DFT results

## gas-phase ligand-exchange reaction TiBr4 + Al(C2H5)3 → Ti(C2H5)Br3 + Al(C2H5)2Br
PBE0-D3(BJ)//ωB97X-D3(BJ) results
remark: not checked against measurements
reaction enthalpy at 298 K: -29.6 kJ/mol

## free-standing (100) slab of antipolar orthorhombic (Pbca) Hf0.5Zr0.5O2 with 5 cation layers, Miller indices referred to a 10.0 × 5.2 × 5.1 Å cell, alternating Hf and Zr planes, clean surface
r2SCAN+rVV10 results
remark: not checked against measurements
mean bond length of O bound to 2 cations (at the face with the higher vacuum level): 2.03 Å
mean Bader charge of O bound to 2 cations (at the face with the higher vacuum level): -1.26 e
mean bond length of O bound to 3 cations (at the face with the higher vacuum level): 2.08 Å
mean Bader charge of O bound to 3 cations (at the face with the higher vacuum level): -1.31 e

## Ga2O3 in the amorphous phase, O atom (bonded to 3 Ga; 3.16 Å from the defect) at an O vacancy holding one H (charge +1; as H on metal; the missing O was bonded to 3 Ga; nearest metals Ga at 1.7 Å, Ga at 1.9 Å, Ga at 2.5 Å, Ga at 3.1 Å and Ga at 3.5 Å)
r²SCAN results
remark: such values missed their lab check; a learned potential made the glass
quadrupole coupling C_Q of ¹⁷O: 6.01 MHz
field-gradient asymmetry η: 0.21

## aqueous reaction H2O + Sc(OH)2(OSc(OH)2(H2O))(H2O) → Sc(OH)3(H2O) + Sc(OH)3(H2O), 1 M undissociated species in pure water, implicit solvent only
r2SCAN-D4/SMD//B3LYP-D4 results
remark: checked against only a few measurements
Gibbs energy of reaction at 25 °C: 39.0 kJ/mol

## methylated amorphous SiO2 as a model for SiOCH, with 2.8 Si–CH3 nm⁻² and 1.4 OH nm⁻², reaction OH* + PhCOOH → C7H5O2* + H2O (PhCOOH = benzoic acid), 1.45 nm² supercell
optB88-vdW//r2SCAN+rVV10 results
remark: r2SCAN+rVV10 missed its lab check on barriers; one patch of a glass that a learned potential made; the slab may have a lower form
activation barrier (from the adsorbed state): 1.08 eV
transition-state energy (relative to the separated reactants): 0.03 eV

## amorphous gallium zinc oxide with an atomic Ga:Zn ratio of 2:1, Zn atom (bonded to 5 O at 2.00 to 2.15 Å), no defects, quench #1
LAK on r2SCAN geometries results
remark: such values missed their lab check; a learned potential made the glass
quadrupole coupling C_Q of ⁶⁷Zn: 15.9 MHz

## amorphous indium gallium oxide with an atomic In:Ga ratio of 1:2, In atom (neighbours O at 2.13, 2.17, 2.18, 2.26, 2.26 and 2.38 Å; nearest metal Ga at 3.31 Å; 4.84 Å from the defect) at an O vacancy holding one H (charge 0; as H on metal; the missing O was bonded to 1 In and 2 Ga; nearest metals Ga at 1.6 Å, Ga at 1.7 Å, In at 2.9 Å, Ga at 3.1 Å and Ga at 3.2 Å)
r²SCAN results
remark: not checked against measurements; a learned potential made the glass; this method's Ga and In couplings were 30 to 70% too small in two measured radicals; the isotropic part lacks core polarization; this form is never the stable one in HSE06
isotropic ¹¹⁵In hyperfine coupling: 101 MHz
principal ¹¹⁵In hyperfine value (smallest in size): 98.0 MHz
principal ¹¹⁵In hyperfine value (middle in size): 98.0 MHz
principal ¹¹⁵In hyperfine value (largest in size): 107 MHz

## Ga1 In1 O4 Zn1 [P2/m], Li(Zn)-Sn(Ga), ordered cations, ground-state configuration in each charge state
HSEsol results
remark: the pair may not be bound; the supercell may bias an open shell's anisotropy; not checked against measurements
slope of the formation energy with tensile biaxial strain in the (001) plane (charge +2, Fermi level at the valence band top): 64 meV/%
slope of the formation energy with tensile strain under uniaxial stress along [100] (charge +2, Fermi level at the valence band top): -2 meV/%

## gas-phase dissociative electron attachment e⁻ + HfCp2Me2 → HfCpMe2 + Cp⁻
ωB97M-V//ωB97X-D3(BJ) results
remark: not checked against measurements
thermochemical threshold energy at 0 K: 2.75 eV

## the gas-phase dissociative electron attachment e⁻ + Ta(NtBu)(NH2) → Ta(NtBu)⁻ + NH2
B2GP-PLYP-D3(BJ)//ωB97X-D3(BJ) results
remark: not checked against measurements; spin-contaminated
thermochemical threshold energy at 0 K: 3.80 eV

## amorphous HfO2 with 6.7 OH per nm², reaction [C5H7O2]* + HfCp(NMe2)3 → NMe2* + [C5H7O2]Hf(C5H5)(NMe2)2* (HfCp(NMe2)3 = (cyclopentadienyl)tris(dimethylamido)hafnium) at a full inhibitor layer of acetylacetone (enol) (bound by Hacac + OH* → C5H7O2* + H2O; 3.3 per nm²), less one molecule per cell,, 1.19 nm² cell
optB88-vdW//r2SCAN+rVV10 results
remark: not checked against measurements; a higher saddle may lie on the way; from a constrained structure, not a true saddle; one patch of a glass that a learned potential made
transition-state energy (relative to the separated reactants): 1.72 eV
activation barrier (from the adsorbed state): 2.70 eV

## gas-phase reaction Si(OMe)4 + NH3 → Si(NH2)(OMe)3 + MeOH
ωB97M(2)//PBE0-D3(BJ) results
remark: not checked against measurements
reaction enthalpy at 298 K: 49.6 kJ/mol